DFT results

bare monoclinic HfO2(001), surface Hf atom (bonded to 6 O, and to F of the adsorbate; 1.2 Å below the adsorbate-free surface's top heavy atom) beside reacted MoF6 (split into F4Mo (on Hf and O) and 2 × F (on Hf)), coverage 0.95 per nm² by r2SCAN ΔSCF on r2SCAN+rVV10 geometries (remark: its lab check passed, but had no case like this; the surface is metastable, as it has a lower form; other products may be lower; less sure for a transition metal in a compound) => ΔE$_B$(Hf 4f7/2) relative to the substrate line 0.42 eV, initial-state part of BE(Hf 4f7/2) − BE(substrate Hf 4f7/2) 0.25 eV, core-hole screening contribution to the Hf 4f7/2 BE shift relative to the substrate signal 0.17 eV